Simulation summary

According to r2SCAN shifted to the HSE06 gap, AgGeNbO<sub>5</sub> (space group C2/c, #15) has an index of refraction for 589 nm light polarized perpendicular to the bc-plane of 2.10, an index of refraction along b at a wavelength of 589 nm of 2.11 and a RI at 589 nm (along c) of 2.22.
At the r2SCAN+rVV10 shifted to the HSE06 gap level, C<sub>12</sub>H<sub>23</sub>BrO<sub>3</sub> (space group P-1, #2) shows a refractive index at 589 nm nearly normal to the ac plane of 1.58, a n (λ = 589 nm, E at 34° to c) of 1.59 and a refractive index at 589 nm in a direction 28° from the a axis of 1.66.
At the r2SCAN+U shifted to the HSE06 gap level, monoclinic LiUIBr₄ (space group #12) shows a refractive index at 589 nm in a direction 8° from the a axis of 1.80, an index of refraction along b at a wavelength of 589 nm of 1.83 and a refractive index (589 nm, nearly ⊥ ab plane) of 1.86.
According to r2SCAN shifted to the HSE06 gap, gallium monoxide (space group P4<sub>1</sub>2<sub>1</sub>2, #92) has a refractive index at 589 nm (E ⊥ c) of 1.91 and a RI at 589 nm (along c) of 2.01.
According to r2SCAN shifted to the HSE06 gap, Na<sub>3</sub>NiRh<sub>3</sub>S<sub>8</sub> (space group R-3m, #166) has a refractive index at 589 nm (E ⊥ c) of 3.93 and a RI at 589 nm (along c) of 2.83.
According to r2SCAN+U shifted to the HSE06 gap, Li<sub>2</sub>MnF<sub>5</sub> (space group C2/c, #15) has a n (λ = 589 nm, E at 7° to c) of 1.45, a n(589 nm) nearly ⊥ bc of 1.53 and an index of refraction along b at a wavelength of 589 nm of 1.54.
According to r2SCAN+rVV10 shifted to the HSE06 gap, Ag<sub>4</sub>HfTe<sub>4</sub> (space group I-42m, #121) has a refractive index at 589 nm (E ⊥ c) of 3.19 and a RI at 589 nm (along c) of 3.21.
At the r2SCAN+rVV10 shifted to the HSE06 gap level, Ba<sub>2</sub>OSe (space group Cmc2<sub>1</sub>, #36) shows a real part of the refractive index for E ∥ a at 589 nm of 2.14, an index of refraction along b at a wavelength of 589 nm of 2.19 and a RI at 589 nm (along c) of 2.12.